DFT results

| compound | system | functional | remark | result |
|---|---|---|---|---|
| B-doped Σ3 (111)[11̄0] symmetric tilt grain boundary in bcc W | solute coverage of one atom per 0.70 nm² | DFT-r2SCAN | not checked against measurements | ΔE_seg,FS from interstitial bulk W, minimum-energy site on either fracture surface, negative if bound -2.42 eV |
| p(2×1)-O/Mo(110) (0.5 ML, threefold hollow) | F atom (bonded to Mo, and to Mo of the surface) of intact adsorbed MoF6, surface coverage 0.89 nm⁻² | RPBE ΔSCF on r2SCAN+rVV10 geometries | not checked against measurements; partly dissociated, with a bond stretched by over 18%; at best metastable, as a reacted form is lower; a bond of the surface opens | ΔBE(F 1s) vs. F bonded to Mo in MoF₆(g) (adsorbate-free surface work function Φ added) -3.44 eV |